Calculated properties

## BAs (F-43m) with C on 6.25% of the As sites (2.3×10²¹ cm⁻³), periodic array of neutral dopants, at the undoped r2SCAN lattice, no spin-orbit coupling
HSE06 on r2SCAN geometries results
remark: not checked against measurements
distance of the Fermi level below the top of the valence band when as many holes are added to the undoped host's rigid bands: 0.592 eV
density of states at E_F with the host bands unperturbed and E_F shifted to give the same hole concentration: 6.4e+21 per eV per cm³